Simulation summary

BaSrH₃Br in C2/m; optPBE-vdW; formation energy: -1.1 eV per atom
HfWS₂Te₂ in P3m1; RPA@r2SCAN; formation energy: -0.7 eV per atom
Sr2Lu2Cu2SeS5 in Cm; DFT (r2SCAN); formation energy: -1.9 eV per atom
LiYAuIn in F-43m; MS-B86bl; formation energy: -0.7 eV per atom